First-principles data

compound	system	functional	remark	result
amorphous Ta2O5 with 4.7 OH per nm²	reaction HfCp(OMe)3 → Hf(C5H5)(OMe)2* + OMe* (HfCp(OMe)3 = (cyclopentadienyl)trimethoxohafnium), 1.27 nm² cell	rev-vdW-DF2//r²SCAN+rVV10	r2SCAN+rVV10 missed its lab check on barriers; crowded by its periodic images; one patch of a glass that a learned potential made; the saddle may be that of another motion; the slab has a lower form	energy of the transition state with respect to the separated reactants -1.39 eV
amorphous HfO2 with 6.7 OH/nm²	reaction O-H* + MoF6 → O-MoF5* + HF (with that O pulled off the surface), supercell area of 1.19 nm²	HSE06-D3(BJ)//r²SCAN+rVV10	r2SCAN+rVV10 missed its lab check on barriers; a higher saddle may lie on the way; a lower path may exist; one patch of a glass that a learned potential made; other bonds change too	energy of the transition state with respect to the separated reactants -1.61 eV
non-crystalline SiO2	reaction Si-O + H2S → Si-SH + H-O of one molecule with one Si-O bond, average of 3 typical bonds	r²SCAN+rVV10	barely checked against measurements; a learned potential made the glass; probably about 0.2 eV too low, to judge by coupled cluster on molecules	reaction barrier measured from the free molecule and the empty glass 1.99 eV; energy barrier relative to the most stable pre-reaction complex at the bond 2.09 eV
bare Mo(110) slab	reaction Ru(EtCp)2 → C14H17Ru* + H* (by C-H scission; Ru(EtCp)2 = bis(ethylcyclopentadienyl)ruthenium) at a full inhibitor layer of ethanol (bound by EtOH → C2H5O* + ½ H2; 5.9 per nm²), supercell area of 1.54 nm²	rev-vdW-DF2//r²SCAN+rVV10	not checked against measurements; an unconfirmed saddle	energy of the transition state with respect to the separated reactants 0.87 eV; reaction barrier from the adsorbed state 1.46 eV; transition-state energy difference between the inhibited and uninhibited surfaces (inhibited − uninhibited, each at its best site) 3.57 eV